Simulation summary

monoclinic Ga<sub>2</sub>Al<sub>2</sub>GeO<sub>8</sub> in No. 12 by MACE-MPA-0 (machine-learned potential) => bulk modulus 154 GPa
MgZnSiGeO6 in R3 by SevenNet-0 (machine-learned potential) => bulk modulus 168 GPa
trigonal La<sub>2</sub>Pd<sub>4</sub>CdPb intermetallic in No. 164 by PET-MAD-S 1.6 (machine-learned potential) => bulk modulus 81 GPa
PdPt3 in Pm-3m by WC => bulk modulus 264 GPa